PW91 gives NiAl (P213) a density of states within about 0.2 eV of the Fermi level of 0.305 states/eV per atom.